Computed values

r²SCAN gives orthorhombic Hf1 N4 Ti2 [Cmcm, #63] a shear modulus of 169 GPa, a Young's modulus of 418 GPa, a Poisson ratio of 0.24, a density of 7.62 g/cm³, a hydrostatic bulk modulus of 263 GPa and a universal anisotropy index of 0.31.
r²SCAN predicts that hexagonal Sn6 Ta6 Y1 [P6/mmm, #191] has a shear modulus of 89.4 GPa, a Young's modulus of 221 GPa, a Poisson ratio of 0.23, a density of 11.4 g/cm³, a hydrostatic bulk modulus of 138 GPa and a universal anisotropy index of 0.06.